Compound; Symmetry; Case; Theory; Remark; Result
ordered InSe0.75S0.25; -; 2D form; r²SCAN; doubtful; CBM depth below vacuum 4.34 eV
Al5CuRh4(110) slab; P4/mmm, no. 123; thickness t = 8.4 Å; r2SCAN+SOC; doubtful: it includes the strain energy of another functional's geometry; surface energy 1.89 J m-2
CaGe2O5; P-1; -; DD-PBE0+SOC; -; "calculated max. energy gap near E_F 5.702 eV; calculated gap between the highest occupied and lowest unoccupied levels 5.702 eV"
Mg3Au2Zn4; C2/m; -; PBEsol; -; B_0 68 GPa
Sr2AlNbO6; Fm-3m; Co substituting for Nb, 1 in 4; PBEsol; -; "M_tot per cell 2 μB; largest single-site spin moment (m_max) 1.247 μB"
Al2Cu3(10-11) slab; R-3m, no. 166; thickness t = 7.0 Å; AM05; -; surface energy 1.66 J m-2
AgCo4Hf; F-43m, no. 216; Al substitutional on Co, 1 out of 16; PBEsol; -; "density of states within about 0.4 eV of the Fermi energy 1.156 states/eV per atom; near-E_F spin polarization -52.76 %; M_tot per cell 14.89 μB; largest single-site spin moment (m_max) 1.217 μB"
ReMoTaSe6; Cm, no. 8; 2D form, 1 monolayer; BEEF-vdW; -; ionization potential 5.36 eV
V3HfC4; R-3m, no. 166; -; HSE12s; -; density of states within about 0.2 eV of the Fermi energy 0.378 states/eV per atom
SnInY4C2(11-20) slab; P-6m2, no. 187; thickness t = 7.1 Å; PBEsol; doubtful; density of states within about 0.2 eV of the Fermi energy 0.584 states/eV per atom
In5Y4Se3; C2/m, no. 12; -; SevenNet-l3i5 (machine-learned potential); -; V/N 25.0 Å^3/atom
AuYSi(11-20) slab; P-6m2, no. 187; thickness t = 8.5 Å; r²SCAN; -; "mean distance to the closest neighbouring atom 2.617 Å; slab thickness between the outermost nuclei 6.521 Å; closest atom–atom distance 2.412 Å"
ZnNiHfMg; F-43m, no. 216; -; r²SCAN; -; density of states within about 0.4 eV of the Fermi energy 0.490 states/eV per atom
Nb3Ti7; -; (100) slab, roughly 13 angstroms thick, using the ordered phase's crystallographic axes, outermost titanium atoms replaced by zirconium; HISS; -; work function Φ 3.45 eV
La2Rh4AgSb3; P-4m2; neutral La vacancy, 30-atom cell; PBEsol; -; density of states within about 0.4 eV of the Fermi energy 0.629 states/eV per atom
Al2Cu5V; Pmmm, no. 47; -; r²SCAN; -; "a 4.124 Å; b-axis length 4.124 Å; lattice constant c 5.931 Å"
CsO3Br; R3m; (11-20) surface, 6.4 Å film; PBEsol; -; ionization potential 6.49 eV
BaSrGa2Al2; P4mm; neutral Ga vacancy (site 2 of 2), 24-atom cell; PBEsol; -; density of states within about 0.4 eV of the Fermi energy 0.481 states/eV per atom
NbSrO3(11-20) slab; R-3c, no. 167; thickness t = 11.4 Å; r²SCAN; -; density of states within about 0.2 eV of the Fermi energy 0.361 states/eV per atom
cubic lanthanum sesquioxide; Ia-3, no. 206; Pb substitutional on La (site 1 of 2), 1 out of 16; TASK; -; "M_tot per cell 0.999 μB; largest single-site spin moment (m_max) 0.237 μB"
Zr5NbC5; C2/m; (100) surface, 9.8 Å film; r²SCAN; -; density of states within about 0.2 eV of the Fermi energy 0.395 states/eV per atom
TlFrCl3; Fm-3m, no. 225; Ga substitutional on Tl (site 1 of 2), 1 out of 8; r²SCAN; -; "a 11.14 Å; ⟨d⟩ from the doped site to its 6 NNs 2.400 Å; change in average atomic volume -1.928 %"
InZn2Sb2; P-3m1, no. 164; -; SevenNet-0 (machine-learned potential); without LO-TO splitting; top zone-centre optical mode 154 cm^-1
Hf4S3Se4Te; P3m1, no. 156; Lu substitutional on Hf (site 2 of 4), 1 out of 12; SCAN+rVV10; -; substitution energy E_sub 0.02 eV